At the DFT (PBEsol) level, Mg2NbZn3 [P4/mmm] shows a resistivity times mean free path, ρλ (along c) of 15.33 10⁻¹⁶ Ω m². At the hybrid DFT (HSE06) level, YLi2NaP2 [P-3m1] shows a calculated smallest direct gap of 2.102 eV and a hole mass (harmonic mean over directions) of 0.314 m_e. According to SOGGA, Sn2CaSb [P4/mmm] (remark: doubtful) has a mean Fermi velocity of 7.107 10⁵ m/s. According to vdW-DF3-opt2, ordered MgSe0.5Te0.5 [P3m1] has a lowest optical phonon at the zone centre (negative if imaginary) of 45.93 cm⁻¹. At the DFT (PBEsol) level, Mg2SiO4 [I-42d] shows a lowest optical phonon at the zone centre (negative if imaginary) of 122.3 cm⁻¹, a mean electronic relative permittivity of 2.853, a long-wavelength refractive index (mean over directions) of 1.689 and a birefringence (extraordinary less ordinary index) of -0.015. Measurements on Mg2SiO4 (forsterite) find a refractive index of 1.67 (at 589 nm, single value for birefringent crystal). Measurements on Mg2SiO4 (forsterite, Pnma) find a size of the birefringence of 0.035 (at 589 nm). At the DFT (r2SCAN) level, SnCo8 [I4/mmm] shows a volume of 12 Å³ per atom. According to DFT (PBEsol), PbOsTaLi [F-43m] has a lowest optical phonon at the zone centre (negative if imaginary) of 133.1 cm⁻¹, a mean electronic relative permittivity of 23.65, a long-wavelength refractive index (mean over directions) of 4.864 and a birefringence (extraordinary less ordinary index) of 0.000. According to PBEsol+D3(BJ), HgAg2GeTe4 [I-42m] (remark: doubtful: it includes the strain energy of another functional's geometry) has an energy of formation of 0.1 eV per atom. At the DFT (PBEsol) level, corundum V2O3 (-1% equibiaxial strain in (11-20)) shows a lowest optical phonon at the zone centre (negative if imaginary) of 222.7 cm⁻¹. According to PET-MAD-S 1.6 (machine-learned potential), Au6Nb2Ta [R-3m] (at 4 GPa) has a lowest optical phonon at the zone centre (negative if imaginary) of 46.23 cm⁻¹. At the DFT (r2SCAN) level, InPtRhTi [I-4m2] (remark: doubtful) shows a Drude plasma energy (in the basal plane) of 1.728 eV and a resistivity times mean free path, ρλ (in the basal plane) of 67.87 10⁻¹⁶ Ω m². According to PBEsol+D3(BJ), PbSnBa2O6 [C2/m] (uniaxially strained by -1% along [100]) has a volume of 15 Å³ per atom. At the hybrid DFT (HSE06) level, RuTi5 [Cmmm] shows an energy of formation of -0.3 eV per atom. According to DFT (PBEsol), Zr3Ag2PdAl3 [P-62m] has a calculated band gap of 0.0 eV. At the TASK level, CdCu2SiSe4 [I-42m] shows a calculated band gap of 1.3 eV. At the hybrid DFT (HSE06) level, Mn8C3N [C2/m] (remark: doubtful) shows a volume of 11 Å³ per atom. According to PET-OMat-S (machine-learned potential), YScN2 [Pmm2] has a volume of 13 Å³ per atom. According to PET-OMat-S (machine-learned potential), YSc2Pd3 [P4/mmm] has an elastic constant C44 of 34.42 GPa, a Poisson's ratio (Hill average) of 0.354, a longitudinal speed of sound in a polycrystal of 4.501 km/s, a transverse speed of sound in a polycrystal of 2.141 km/s and an elastic Debye temperature of 267.0 K. At the DFT (r2SCAN) level, GaAlZn3CdNa2S8 [P1] shows an energy of formation of -1.1 eV per atom. At the PBEsol+DMFT level, Nb2SiSb3 [P-4m2] shows a largest lasting moment of a d shell in the paramagnet of 0.055 μB, a largest instantaneous moment of a d shell of 1.734 μB and a mass enhancement of the quasiparticles of 1.068. At the hybrid DFT (HSE06) level, Ni2HfB2 [Fmmm] shows a calculated band gap of 0.0 eV. According to revTPSS, Sc2AgAsSe2 [I-4m2] (uniaxially strained by +2% along [100]) has a volume of 28 Å³ per atom. According to DFT (PBEsol), Mg4BaGe2Si [P4/mmm] has a bulk modulus of 52 GPa. According to HSE06+D3(BJ), Ga6Se5S [P3m1] (uniaxially strained by +2.4% along [1-100]) has a calculated band gap of 1.6 eV.